Computed values

Compound  Case  Functional  Remark  Result
CNC(CH2)NC(a) → CH2CNC(a) + CN(a) on nitrogen-precovered ruthenium (0001) at 3.9 N nm⁻²  simulation cell of 1.02 nm² in the surface plane  harmonic transition-state theory on optB88-vdW//rev-vdW-DF2  the same calculation in rev-vdW-DF2 missed its lab check on clean surfaces' barriers; the layer rearranges into a higher form than its reference, and a lower one may exist; the search may have missed a lower arrangement of the layer  log10 of the forward rate constant in s⁻¹ (200 °C) 2.7; log10 of the forward rate constant in s⁻¹ (300 °C) 4.6; log10 of the forward rate constant in s⁻¹ (400 °C) 6.0; log10 of the backward rate constant in s⁻¹ (300 °C, per site at unit coverages) 4.6
loss of one H atom from adsorbed CH3CHO to the surface, forming CH3CO* and H*, on Si-terminated CoSi2(111)  -  harmonic transition-state theory on rev-vdW-DF2  this method missed its lab check on barriers  log10 of the forward rate constant in s⁻¹ (200 °C) 7.3; log10 of the forward rate constant in s⁻¹ (300 °C) 8.3; log10 of the forward rate constant in s⁻¹ (400 °C) 9.0; log10 of the backward rate constant in s⁻¹ (300 °C, per site at unit coverages) 5.1; log10 of the reaction probability per collision from the gas (300 °C) -1.2